Simulation summary

Formula & System & Method & Remark & ¹⁷O C_Q [MHz] & Electric-field-gradient (EFG) asymmetry η \\
\hline
amorphous InGaZnO4 & O atom (bonded to 1 In and 2 Ga; 3.37 Å from the defect) at an O vacancy holding one H (charge -1; as H on metal; the missing O was bonded to 3 In and 1 Zn; nearest metals Zn at 1.6 Å, In at 1.9 Å, In at 2.4 Å, In at 2.4 Å and Ga at 3.5 Å) & r²SCAN & such values missed their lab check; a learned potential made the glass; metals trap two of the electrons, and in HSE06 such forms are almost never as stable as charge +1 & 5.38 & 0.52 \\